Simulation summary

C substituting for O, with H added, near the a-SiO2/a-InGaZnO4 interface, 6.4 Å deep in a-InGaZnO4, measured from interface 2 by TASK (remark: one site in one model; a metastable level in HSE06; the glass itself may hold the carrier; includes a wider rearrangement of the stack; an unsure charge correction; its depth differs with its charge; the same calculation in HSE06 missed its lab check) → trap energy E_T − E_V for the +4/+3 transition, with respect to the a-InGaZnO4 valence band 0.67 eV
N substituting for O, with H added, near the a-Al2O3/a-InGaZnO4 interface, 6.5 Å deep in a-InGaZnO4, measured from interface 1 by TASK (remark: one site in one model; a metastable level in HSE06; the passivant doesn't stay bonded at the defect; includes a wider rearrangement of the stack; an unsure charge correction; the same calculation in HSE06 missed its lab check) → trap energy E_T − E_V for the +4/+3 transition, with respect to the a-InGaZnO4 valence band 1.45 eV
interstitial O near the interface of amorphous HfO2 on amorphous InGaZnO4, 0.0 Å into the amorphous HfO2 from interface 1, bonded to 2 O at charge +2, bonded to 1 Ga + 1 Hf + 1 Zn at charge -2 by r2SCAN meta-GGA (remark: one site in one model; the glass itself may hold the carrier; includes a wider rearrangement of the stack; the defect moves or rebonds away from this site; the same calculation in HSE06 missed its lab check) → trap energy E_T − E_V for the +1/0 transition, with respect to the a-InGaZnO4 valence band 0.30 eV